Calculations on the gas-phase EI fragmentation pathway ZrCl3(NiPr2) + e⁻ → [ZrCl3]⁺ + NiPr2 + 2e⁻ with PBE0-D3(BJ)//ωB97X-D3(BJ) (remark: not checked against measurements) yield a thermochemical reaction threshold ΔE(0 K) of 11.69 eV.
With r²SCAN-D4//ωB97X-D3(BJ), we obtain for the gas-phase dissociative ionization e⁻ + CoCp(NCMe) → Co(NCMe) + Cp⁺ + 2 e⁻ (NCMe: acetonitrile) (remark: not checked against measurements; a ground state's spin is unsure) a thermochemical reaction threshold ΔE(0 K) of 12.18 eV.
Calculations on the gas-phase dissociative ionization e⁻ + AsCl2(SMe) → AsCl2 + SMe⁺ (rearranged) + 2 e⁻ with PBE0-D3(BJ)//ωB97X-D3(BJ) (remark: not checked against measurements) yield a thermochemical reaction threshold ΔE(0 K) of 10.48 eV.
With CCSD(T)//ωB97X-D3(BJ), we obtain for the gas-phase dissociative ionization e⁻ + Ga(SiMe3)Cl2 → Ga(SiMe3)Cl⁺ (rearranged) + Cl + 2 e⁻ (remark: not checked against measurements) a thermochemical reaction threshold ΔE(0 K) of 9.75 eV.
Calculations on the gas-phase ion-pair formation e⁻ + SeCl(OSiMe3) → SeCl⁻ + OSiMe3⁺ (rearranged) + e⁻ with PBE0-D3(BJ)//ωB97X-D3(BJ) (remark: not checked against measurements) yield a thermochemical reaction threshold ΔE(0 K) of 6.46 eV.
With CCSD(T)//ωB97X-D3(BJ), we obtain for the dissociative attachment process e + NbCl4(NCO) → Cl⁻ + NbCl3(NCO) in the gas phase (remark: not checked against measurements; some of this molecule's thresholds have a large triples correction) a thermochemical reaction threshold ΔE(0 K) of -0.51 eV.
With CCSD(T)//ωB97X-D3(BJ), we obtain for the gas-phase dissociative electron attachment e⁻ + SiCl2(OtBu) → SiCl2 + OtBu⁻ (remark: not checked against measurements) a thermochemical reaction threshold ΔE(0 K) of 1.28 eV.
With ωB97M-V//ωB97X-D3(BJ), we obtain for the gas-phase dissociative electron attachment e⁻ + Cr(CO)4(N2) → Cr(CO)4⁻ + N2 (remark: not checked against measurements) a thermochemical reaction threshold ΔE(0 K) of -0.71 eV.